With r2SCAN, we obtain for SrAlB3O7 in Cmme (at 600 K) an upper cut-off frequency enclosing 50% of the integrated spectral thermal conductivity κ(ω) of 119 cm-1 and an upper cut-off frequency enclosing 90% of the integrated spectral thermal conductivity κ(ω) of 578 cm-1.

Calculations on FeNbS5 in P21/m (at 300 K) with r²SCAN+rVV10 yield an upper cut-off frequency enclosing 50% of the integrated spectral thermal conductivity κ(ω) of 54 cm-1 and an upper cut-off frequency enclosing 90% of the integrated spectral thermal conductivity κ(ω) of 164 cm-1.

With r2SCAN, we obtain for iridium(IV) sulfide (IrS2) in Pnma (at 600 K) an upper cut-off frequency enclosing 50% of the integrated spectral thermal conductivity κ(ω) of 79 cm-1 and an upper cut-off frequency enclosing 90% of the integrated spectral thermal conductivity κ(ω) of 143 cm-1.

With r²SCAN+rVV10, we obtain for RbCdAuS2 in Pcca (at 300 K) an upper cut-off frequency enclosing 50% of the integrated spectral thermal conductivity κ(ω) of 25 cm-1 and an upper cut-off frequency enclosing 90% of the integrated spectral thermal conductivity κ(ω) of 97 cm-1.

Calculations on nickel metavanadate (NiV2O6) in C2/c (at 600 K) with r²SCAN+U yield an upper cut-off frequency enclosing 50% of the integrated spectral thermal conductivity κ(ω) of 83 cm-1 and an upper cut-off frequency enclosing 90% of the integrated spectral thermal conductivity κ(ω) of 749 cm-1.

With r²SCAN+rVV10, we obtain for Bi2Se2S in R3m (at 300 K) an upper cut-off frequency enclosing 50% of the integrated spectral thermal conductivity κ(ω) of 28 cm-1 and an upper cut-off frequency enclosing 90% of the integrated spectral thermal conductivity κ(ω) of 95 cm-1.

With r2SCAN, we obtain for barium zinc tungstate (Ba2ZnWO6) in Fm-3m (at 300 K) an upper cut-off frequency enclosing 50% of the integrated spectral thermal conductivity κ(ω) of 79 cm-1 and an upper cut-off frequency enclosing 90% of the integrated spectral thermal conductivity κ(ω) of 347 cm-1.

With r²SCAN+rVV10, we obtain for Ca4Sb2Te in I-42d (at 600 K) an upper cut-off frequency enclosing 50% of the integrated spectral thermal conductivity κ(ω) of 42 cm-1 and an upper cut-off frequency enclosing 90% of the integrated spectral thermal conductivity κ(ω) of 99 cm-1.

With r2SCAN, we obtain for Ti3O in P-31c (at 600 K) an upper cut-off frequency enclosing 50% of the integrated spectral thermal conductivity κ(ω) of 117 cm-1 and an upper cut-off frequency enclosing 90% of the integrated spectral thermal conductivity κ(ω) of 222 cm-1.

With r²SCAN+rVV10, we obtain for NaTlAc2Te4 in P2/m (at 300 K) an upper cut-off frequency enclosing 50% of the integrated spectral thermal conductivity κ(ω) of 27 cm-1 and an upper cut-off frequency enclosing 90% of the integrated spectral thermal conductivity κ(ω) of 56 cm-1.

Calculations on Li4Ca3Si2N6 in C2/m (at 300 K) with r2SCAN yield an upper cut-off frequency enclosing 50% of the integrated spectral thermal conductivity κ(ω) of 104 cm-1 and an upper cut-off frequency enclosing 90% of the integrated spectral thermal conductivity κ(ω) of 370 cm-1.

With r²SCAN+rVV10, we obtain for Ga2TeSe2 in I41md (at 600 K) an upper cut-off frequency enclosing 50% of the integrated spectral thermal conductivity κ(ω) of 23 cm-1 and an upper cut-off frequency enclosing 90% of the integrated spectral thermal conductivity κ(ω) of 113 cm-1.

Calculations on LaCuO3 in R-3c (at 600 K) with r2SCAN yield an upper cut-off frequency enclosing 50% of the integrated spectral thermal conductivity κ(ω) of 163 cm-1 and an upper cut-off frequency enclosing 90% of the integrated spectral thermal conductivity κ(ω) of 506 cm-1.

With r2SCAN, we obtain for Cu2CdSiTeS3 in Cm (at 300 K) an upper cut-off frequency enclosing 50% of the integrated spectral thermal conductivity κ(ω) of 29 cm-1 and an upper cut-off frequency enclosing 90% of the integrated spectral thermal conductivity κ(ω) of 53 cm-1.

With r²SCAN+U, we obtain for CaLaFeTaO6 in Pc (at 300 K) an upper cut-off frequency enclosing 50% of the integrated spectral thermal conductivity κ(ω) of 50 cm-1 and an upper cut-off frequency enclosing 90% of the integrated spectral thermal conductivity κ(ω) of 195 cm-1.

Calculations on tricalcium tungstate (Ca3WO6) in R-3 (at 300 K) with r2SCAN yield an upper cut-off frequency enclosing 50% of the integrated spectral thermal conductivity κ(ω) of 59 cm-1 and an upper cut-off frequency enclosing 90% of the integrated spectral thermal conductivity κ(ω) of 156 cm-1.